Task: estimate the r²SCAN+rVV10 result for a neutral Cd atom on Ga's site in H-covered, 2×2-reconstructed GaP(001) surface (one H on each dimer, 1.18 nm² cell) (remark: this method missed its lab check).
Answer: segregation energy from the tenth atomic layer to the second atomic layer (negative if favourable) -0.51 eV, segregation energy from the tenth atomic layer to the fourth atomic layer (negative if favourable) -0.42 eV, segregation energy from the tenth atomic layer to the sixth atomic layer (negative if favourable) 0.02 eV and segregation energy from the tenth atomic layer to the eighth atomic layer (negative if favourable) -0.08 eV